Simulation summary

compound; space group; method; remark; top zone-centre optical mode [cm-1]
CoIrO₆Sr₃; R-3c; CHGNet 0.3.0 (machine-learned potential); without LO-TO splitting; 565
C₂PbSi; P-4m2; DFT (PBE); without LO-TO splitting; 652